Simulation summary

orthorhombic Ta2O5 (space group Cmmm), hydrogen-on-oxygen substitution (site 3 of 3), x_H = 10% by HSE06 hybrid DFT (remark: doubtful: the cell isn't fully relaxed) → calculated largest eigenvalue gap in the neighborhood of the Fermi level 3.361 eV, calculated highest occupied to lowest unoccupied eigenvalue gap 0.067 eV, total magnetic moment per cell 1 μB, largest atomic spin magnetic moment 0.185 μB [experiment: undoped Ta2O5 (phase not stated): band gap = 4.2 eV (300 K)]